TiPdSi (P-62m, hexagonal), (10-10)-oriented surface, 14.7 Å film by GGA-PBEsol → E_surf 2.34 J/m²
Ag2CdGeS4 (I-42m, tetragonal), (100)-oriented surface, 13.9 Å film by HSE → theoretical E_gap 1.66 eV [observed: bulk Ag2CdGeS4 (orthorhombic): band gap = 2.32 eV]
In6GaAs7 (Cm, monoclinic), P incorporated on the As sublattice (P_As) (site 3 of 7), 1 in 21 by MACE-MPA-0 (machine-learned potential) → substitution energy -0.02 eV
rhombohedral BiFeO3 (R3c), Te substituting for Bi, 1 in 6 by r²SCAN+rVV10 → substitution energy 2.10 eV